Calculated properties

adsorbed Ti(CH$_3$)Cl$_3$ on the Al-terminated γ-TiAl(110) surface | rev-vdW-DF2 (remark: this method missed its lab check) | adsorption energy (negative values indicate binding): -2.36 eV | formation energy relative to Ti(s), CH$_4$(g), HCl(g) and H$_2$(g): -5.29 eV
HN(CH$_3$)$_2$ surface species on a NiSi$_2$(111) slab with silicon termination | rev-vdW-DF2 | shortest adsorbate-to-substrate N–Si bond distance: 2.02 angstrom | d_C–N of the adsorbed species: 1.49 angstrom
a-Si$_3$N$_4$ with 4.3 NH$_2$/nm² and 4.3 NH/nm², reaction Mo(cht)(CO)3 → Mo(cht)(CO)2* + CO (Mo(cht)(CO)3 = tricarbonyl(cycloheptatriene)molybdenum) at a full inhibitor layer of acetylacetone (enol) (bound by Hacac + NH2* → C5H7O2* + NH3; 3.4 per nm²), 1.16 nm² supercell, gas pressure 10 Pa | transition-state theory on optB88-vdW//r2SCAN+rVV10 (remark: not checked against measurements; from a constrained structure, not a true saddle; its edge-sharing tetrahedra may be unusually reactive; one patch of a glass that a learned potential made; the slab has a lower form; with estimated vibrations) | decadic logarithm of the rate coefficient in s⁻¹ for reaction out of the adsorbed state at 250 °C: -48.5
a-InGaZnO (In:Ga:Zn = 3:1:2), Ga atom (bonded to 4 O; to 5 O without the defect; 2.81 Å from the defect) at interstitial H (charge +1; as a hydroxyl; nearest metals In at 2.6 Å, In at 2.6 Å, In at 2.7 Å, Ga at 2.8 Å and Ga at 2.9 Å) | DFT (r2SCAN) (remark: not checked against measurements; a learned potential made the glass; without the cell's charged background, about 0.2 eV higher per unit of positive charge; with the core hole its sign may differ) | Ga 1s binding energy shift in the initial-state approximation, relative to the Ga mean in the pristine film: 0.41 eV | initial-state ΔBE(Ga 1s) vs. the same atom without the defect: 0.01 eV
amorphous phase of InGaZnO$_4$ (270 K/ps quench), In atom (bonded to 5 O; 3.62 Å from the defect) at an O vacancy holding one H (charge -1; as H on metal; the missing O was bonded to 2 In, 1 Ga and 1 Zn; nearest metals In at 1.9 Å, Ga at 1.9 Å, Zn at 2.0 Å, In at 2.7 Å and Ga at 3.6 Å) | DFT (r2SCAN) (remark: not checked against measurements; a learned potential made the glass; it may ionize in a larger cell; metals trap two of the electrons, and in HSE06 such forms are almost never as stable as charge +1; without the cell's charged background, about 0.2 eV higher per unit of positive charge; with the core hole its sign may differ) | In 1s binding energy shift in the initial-state approximation, relative to the In mean in the pristine film: 0.63 eV | initial-state ΔBE(In 1s) vs. the same atom without the defect: 0.13 eV
reaction CNH2* → NH2* + C* on Si-terminated TiSi(210) (axes b < c < a) | r2SCAN+rVV10//rev-vdW-DF2 (remark: not checked against measurements; the surface itself rearranges) | reaction energy E$_{rxn}$, non-interacting separate adsorbates: 0.29 eV
unsupported 4-cation-layer (011) slab cleaved from ferroelectric o-Hf$_{0.5}$Zr$_{0.5}$O$_2$ (Pca21), c-axis polarization, alternating hafnium and zirconium planes, uncovered surfaces | r2SCAN+rVV10 (remark: not checked against measurements) | ΔE$_{bulk}$ of the parent phase relative to the m-phase (P21/c): 38.7 meV per cation
gas-phase ion-pair formation e⁻ + W(O)Me2 → W(O)Me⁺ + CH3⁻ + e⁻ | PBE0-D3(BJ)//ωB97X-D3(BJ) (remark: not checked against measurements; a ground state's spin is unsure) | 0 K thermochemical threshold energy: 10.84 eV
amorphous MoO3 with 4.1 OH per nm² (a model of molybdenum's native oxide), methoxo(methyl)bis(methylcyclopentadienyl)hafnium adsorbed, 1.46 nm² cell | HSE06-D3(BJ)//r2SCAN+rVV10 (remark: not checked against measurements; a lower, reacted state exists; an electron probably moves on adsorption; one patch of a glass that a learned potential made) | energy change on adsorption of the intact molecule (negative if bound): -0.93 eV
amorphous HfO2 with 6.7 F per nm², reaction HfI2* + F* + SiI4(g) → HfI3* + SiFI3(g) at a top Hf atom (originally bonded to 5 F and 1 O), 1.19 nm² cell | RPBE//r2SCAN+rVV10 (remark: not checked against measurements; a state may be metastable; one patch of a glass that a learned potential made; the surface is metastable, as it has a lower form) | reaction energy of the ligand's uptake: 0.16 eV
isolated system of one neutral beryllium atom and one neutral chlorine atom, lowest state found, referenced to the free atoms | scalar-relativistic LDA (remark: not checked against measurements) | pair potential V(r) at r = 1.3 Å: 0.511 eV | pair potential V(r) at r = 1.4 Å: -2.036 eV | pair potential V(r) at r = 1.5 Å: -3.538 eV
exchange reaction MoO₂Br₂(g) + AlCl₃(g) → MoO₂BrCl(g) + AlBrCl₂(g) | collision-limit rate theory on CCSD(T)//ωB97X-D3(BJ) (remark: not checked against measurements; no saddle was found, and the real rate may be far lower) | log10 of an upper limit on the rate constant (cm³ molecule⁻¹ s⁻¹) at 100 °C in the high-pressure limit: -10.2 | log10 of an upper limit on the rate constant (cm³ molecule⁻¹ s⁻¹) at 200 °C in the high-pressure limit: -9.9 | log10 of an upper limit on the rate constant (cm³ molecule⁻¹ s⁻¹) at 300 °C in the high-pressure limit: -9.8 | log10 of an upper limit on the rate constant (cm³ molecule⁻¹ s⁻¹) at 400 °C in the high-pressure limit: -9.7
clean (0001) face of Al$_2$O$_3$ in the alpha phase, N atom (bonded to 2 C and Zr, and to Al of the surface; one of 3 alike) of intact adsorbed Zr(NMe2)4, adsorbed at a surface density of 0.73 × 10¹⁴ per cm² | r2SCAN ΔSCF on r2SCAN+rVV10 geometries (remark: its lab check passed, but had no case like this) | N 1s binding energy (referenced to the vacuum level of the adsorbate-free surface, calibrated to one measured line): 403.64 eV
bare cobalt(0001), reaction C6H17N2Si* + H2O → SiMe2(NMe2)2 + OH* at a full inhibitor layer of bis(dimethylamino)dimethylsilane (bound by SiMe2(NMe2)2 → SiC6H17N2* + ½ H2; 0.7 per nm²), 1.47 nm² supercell, gas pressure 10 Pa | transition-state theory on r2SCAN+rVV10 (remark: this method missed its lab check on layers' densities and losses) | log₁₀ of the net reaction rate per surface site (s⁻¹) at 150 °C, side reactions ignored: -4.8 | log₁₀ of the net reaction rate per surface site (s⁻¹) at 250 °C, side reactions ignored: -3.7 | log₁₀ of the net reaction rate per surface site (s⁻¹) at 350 °C, side reactions ignored: -3.0 | log₁₀ of the net reaction rate per surface site (s⁻¹) at 450 °C, side reactions ignored: -2.4
gas-phase ion-pair formation e⁻ + SiH2(PMe3) → SiH(PMe3)⁺ + H⁻ + e⁻ | CCSD(T)//ωB97X-D3(BJ) (remark: not checked against measurements) | 0 K thermochemical threshold energy: 8.74 eV
superlattice of alternating (110) layers of rock-salt MgO and BeO, alternating 2 and 1 cation planes, zero stress | DFT (PBEsol) (remark: not checked against measurements) | formation energy from 0.667 MgO (rock salt) + 0.333 BeO (wurtzite): 305.5 meV per formula unit
4H-SiC (P63mc), interstitial H, in its lowest form at each charge | hybrid DFT (HSE06) (remark: not checked against measurements) | defect level E(+1/-1) − E$_v$, hydrostatic strain with ΔV/V₀ = -1.5%: 1.780 eV | defect level E(+1/-1) − E$_v$, hydrostatic strain with ΔV/V₀ = +1.5%: 1.764 eV | thermodynamic transition level ε(+1/-1) relative to the valence band maximum under -2% biaxial strain in the (001) plane: 1.712 eV | thermodynamic transition level ε(+1/-1) relative to the valence band maximum under +2% biaxial strain in the (001) plane: 1.656 eV | (+1/-1) charge transition level above the VBM at -1% strain under uniaxial stress along [100], most favorable defect orientation: 1.719 eV | (+1/-1) charge transition level above the VBM at +1% strain under uniaxial stress along [100], most favorable defect orientation: 1.751 eV
bare molybdenum(110), reaction C5H13O2Si* → C3H7* + C2H6O2Si* at a full inhibitor layer of trimethoxy(propyl)silane (bound by Si(nPr)(OMe)3 → SiC5H13O2* + CH2O* + ½ H2; 2.0 per nm²), 1.54 nm² of surface per supercell | transition-state theory on optB88-vdW//r2SCAN+rVV10 (remark: r2SCAN+rVV10 missed its lab check on layers' densities and losses; a higher saddle may lie on the way) | E$_a$(forward, 250 °C) in the Arrhenius rate law: 0.92 eV | common logarithm of the forward-reaction rate coefficient in s⁻¹ at 250 °C: 4.3 | log10 of the gross forward rate per site in s⁻¹ at 250 °C, not corrected for the reverse reaction: 4.3
orthorhombic Nb$_3$B$_3$C (Cmcm, #63), r²SCAN geometry, c < a < b setting | DFT (r2SCAN) | specific Sharvin conductance, (111) plane: 0.510 ×10¹⁵ S/m²
Cl in place of one Sc atom 2.6 Å below the Sc-terminated ScSi(010) surface, axes c < a < b, Cl relaxes off the site | rev-vdW-DF2 (remark: run without spin, though it may be magnetic; a whole plane shifted sideways, so it may depend on the slab's size) | perpendicular height of chlorine measured from the outermost atoms of the clean surface: -3.30 angstrom | distance of Cl from the ideal lattice position: 1.37 angstrom | Cl–Sc NN distance: 2.55 angstrom | Cl–Si NN distance: 2.59 angstrom | Bader effective charge of Cl: -0.79 e | largest atomic displacement in the host lattice: 0.44 angstrom
gaseous TaCl4(NC4H8), NC4H8: pyrrolidino | PBE0-D3(BJ) | minimum Ta-Cl distance from the central atom to a ligand: 2.303 angstrom | longest Ta-Cl bond length, centre to ligand: 2.336 angstrom | Ta-N bond distance, center to ligand: 1.900 angstrom | IAO atomic charge at the Ta center: 1.36 e | net Bader charge on the Ta center: 2.61 e
cubic boron phosphide, ruthenium-for-boron substitution (Ru$_{\mathrm{B}}$), defect charge +1, concentration 1e20 cm⁻³, carrier-phonon scattering not included | r2SCAN + T-matrix and Boltzmann transport (remark: this method missed its lab check on dopants that give free carriers) | average mass-only phonon-defect scattering rate at 1.5 THz: 0.34 ns⁻¹ | average mass-only phonon-defect scattering rate at 2 THz: 1.3 ns⁻¹ | average mass-only phonon-defect scattering rate at 3 THz: 11 ns⁻¹ | average mass-only phonon-defect scattering rate at 4 THz: 110 ns⁻¹ | average mass-only phonon-defect scattering rate at 6 THz: 170 ns⁻¹ | average mass-only phonon-defect scattering rate at 8 THz: 79 ns⁻¹
hydroxylated α-cristobalite SiO$_2$(101) (single silanols, 4.9 OH/nm²), C atom (bonded to 3 H and Al) of intact adsorbed AlMe, adsorbed at a surface density of 0.61 × 10¹⁴ per cm² | r2SCAN+rVV10 | C-H bond distance: 1.10 angstrom | C-Al bond distance: 2.00 angstrom | Δz above the uppermost heavy atom of the adsorbate-free surface: 2.2 angstrom
AlIr (Pm-3m, #221), Ir-site Cl | DFT (r2SCAN) | relaxation volume V$_{rel}$ calculated with a supercell of 216 lattice sites: 7.4 Å3 | separation between the defect atom and its nearest Al neighbour: 2.38 angstrom | distance of the Cl defect atom from the centre of its site: 0.65 angstrom | Bader charge on the Cl point-defect atom: -1.11 e
isolated system of one neutral sodium atom and one neutral rhodium atom, CM-frame energies, classical scattering off the repulsive wall of the lowest electronic state found | scalar-relativistic CCSD(T) (remark: not checked against measurements; less sure, as one determinant describes the pair poorly) | momentum-transfer cross section at 1000 eV: 0.982 Å² | momentum-transfer cross section at 3000 eV: 0.466 Å²
amorphous SiBCN network in which 8% of the atoms are hydrogen (simulation cell Si$_{28}$B$_{24}$N$_{54}$C$_8$H$_{10}$), one Ne atom, at one cell's bottleneck, in a ring of 3 Si, 4 B, 1 C and 6 N atoms, centred 1.41 Å from the nearest atom of the undisturbed glass, closest contact Ne to H 1.88 Å, at the transition state | r2SCAN+rVV10 (remark: the glass is a bond-switching model) | highest harmonic frequency from the guest-only partial Hessian: 350 cm^-1 | 2nd largest harmonic wavenumber of the guest species with the host immobilized: 180 cm^-1
polar orthorhombic (Pca21) ZrO2 with Sc on 3.12% of the cation sites and Cl on 1.56% of the anion sites, stress-free, one quasi-random Zr31ScO63Cl cell | DFT-LDA (remark: not checked against measurements) | tr(ε$_∞$)/3: 5.52
aqueous conversion of [Fe(NH3)3(OH)(H2O)2]²⁺ (octahedral, sextet) to [Fe(NH3)3(OH)(H2O)2]²⁺ (octahedral, doublet) | r2SCAN-D4/SMD//B3LYP-D4 with no outer waters (remark: not checked against measurements) | standard ΔG at 25 °C: 36.9 kJ/mol
initially clean rutile TiO$_2$(110) with 7.8 adsorbed HF molecules per nm², periodic surface cell, 1.15 nm² in area | r2SCAN+rVV10 (remark: a rebuilt layer, which a real surface needn't reach; sensitive to the slab's thickness) | HOMO level of the slab's upper half relative to vacuum: -7.39 eV | lowest unoccupied eigenvalue of the upper half of the slab, aligned to the vacuum level: -5.00 eV
beta-Ga2O3 (C2/m), Ag on Ga's site, on the Ga site with 6 O neighbours at a mean 2.00 Å, net spin 1 μB at charge +1 and 2 μB at charge 0 | DFT (r2SCAN) (remark: such values missed their lab check) | Franck–Condon shift d$_{FC}$ in charge state +1, from the geometry of charge state 0: 0.70 eV | Huang–Rhys factor S for relaxation in charge state +1 from the geometry of charge state 0: 14 | ħΩ (charge +1, +1/0 configuration coordinate): 40 meV | Franck–Condon shift d$_{FC}$ in charge state 0, from the geometry of charge state +1: 0.87 eV | Huang–Rhys factor S for relaxation in charge state 0 from the geometry of charge state +1: 18 | ħΩ (charge 0, +1/0 configuration coordinate): 41 meV
interstitial F at the Σ5 (310)[001] symmetric tilt grain boundary in CsCl-type NiAl, one solute atom per 0.78 nm² | DFT (r2SCAN) (remark: not checked against measurements; the host has moments that may be an artifact) | Rice-Wang strengthening energy per solute atom (positive = strengthening, negative = embrittling), solute in its most stable site on either fracture surface: -2.58 eV | ΔW$_{sep}$ per unit area with the solute on its preferred fracture surface, at the most stable site: -0.53 J/m² | E(solute at its most stable site on either fracture surface) − E(solute on an interstitial site in bulk NiAl): -4.84 eV
BF3 adsorbed on W(110) | optB88-vdW//rev-vdW-DF2 (remark: the same calculation in rev-vdW-DF2 missed its lab check) | adsorption energy (negative values indicate binding): -0.63 eV | formation energy relative to HF(g), BH$_3$(g) and H$_2$(g): -4.86 eV